Computed values

According to r²SCAN, orthorhombic Ta2NaO5 (#65) has a volume of 12.2 Å³ per atom. According to r²SCAN, tetragonal Hf2YKO6 (#123) (remark: doubtful) has a hole mass (harmonic mean over directions) of 1.299 m_e.